| Crystal | System | Theory | Remark | Piezoelectric modulus d33 [pm/V] | Piezoelectric modulus d31 [pm/V] | Piezoelectric modulus d15 [pm/V] | Film piezoelectric modulus d33,f under substrate clamping, along c [pm/V] |
|---|---|---|---|---|---|---|---|
| wurtzite BeO with 50% Zn on the cation sublattice | fully relaxed, single Be24Zn24O48 SQS, single domain | r2SCAN | not checked against measurements | 5.7 | -2.6 | -3.6 | 3.66 |